Calculations on Ni4Fe (space group Immm) with PW91 yield a mean density of states in a window of roughly ±0.2 eV centred on E_F of 1.123 states/eV per atom, a spin polarisation near the Fermi level of -69.85 % and a maximum site-projected spin moment of 2.567 μ_B. With DFT (LDA), we obtain for B2 NiBe a mean density of states in a window of roughly ±0.2 eV centred on E_F of 0.482 states/eV per atom and an average Fermi velocity of 4.390 10⁵ m/s. Calculations on the (010) facet of Al3CuNiCo (space group Amm2) (8.2 Å thick film) with vdW-DF-cx yield a mean density of states in a window of roughly ±0.2 eV centred on E_F of 0.480 states/eV per atom. With DFT-PBEsol, we obtain for the (0001) facet of 4H-Ag (space group P63/mmc) (11.7 Å thick film) a mean density of states in a window of roughly ±0.2 eV centred on E_F of 0.287 states/eV per atom. With DFT (r2SCAN), we obtain for the (11-20) surface of NiFe (space group R-3m) (3.8 Å film) a mean density of states in a window of roughly ±0.2 eV centred on E_F of 0.763 states/eV per atom, a spin polarisation near the Fermi level of -53.95 % and a maximum site-projected spin moment of 3.122 μ_B. With DFT-PBE, we obtain for the (001) facet of AgZr2 (space group I4/mmm) (6.0 Å thick film) a mean density of states in a window of roughly ±0.2 eV centred on E_F of 1.689 states/eV per atom. With DFT-PBE, we obtain for the (10-10) facet of TiZr2N3 (space group P-3m1) (5.5 Å thick film) a mean density of states in a window of roughly ±0.2 eV centred on E_F of 0.565 states/eV per atom. Calculations on the (0001) facet of SnCu3 (space group P63/mmc) (8.5 Å thick film) with DFT-PBE yield a mean density of states in a window of roughly ±0.2 eV centred on E_F of 0.282 states/eV per atom. Calculations on the (110) facet of rock-salt HfN (space group Fm-3m) (12.8 Å thick film) with DFT-PBE yield a mean density of states in a window of roughly ±0.2 eV centred on E_F of 0.491 states/eV per atom. Calculations on 2H-VS2 with vdW-DF yield a mean density of states in a window of roughly ±0.2 eV centred on E_F of 0.391 states/eV per atom, a spin polarisation near the Fermi level of -39.82 % and a maximum site-projected spin moment of 0.801 μ_B. With DFT (LDA), we obtain for marcasite FeTe2 a mean density of states in a window of roughly ±0.2 eV centred on E_F of 0.173 states/eV per atom. Calculations on the (010) facet of CuCa2O3 (space group Immm) (5.7 Å thick film) with DFT-PBEsol yield a mean density of states in a window of roughly ±0.2 eV centred on E_F of 0.337 states/eV per atom.